DFT results

Hf1 Se4 Zn2 (I-42m) was studied in PBEsol, where its elastic constant C33 equals 49.80 GPa, its elastic constant C44 equals 18.03 GPa, its Poisson's ratio (Hill average) equals 0.301, its longitudinal speed of sound in a polycrystal equals 3.060 km/s, its transverse speed of sound in a polycrystal equals 1.633 km/s and its elastic Debye temperature equals 185.3 K.

Within LDA, Co1 Ni2 Sb8 (P-1) is found to have a density of states within about 0.4 eV of the Fermi level of 0.483 states/eV per atom.

Within PET-OMAD-S (machine-learned potential), As2 In3 Sb1 (Immm) (+3% (001) biaxial strain) is found to have a volume of 25 Å³ per atom.

Within PET-MAD-S 1.6 (machine-learned potential), Cs2 F6 Li1 Rh1 (P-3m1) is found to have a volume of 17 Å³ per atom.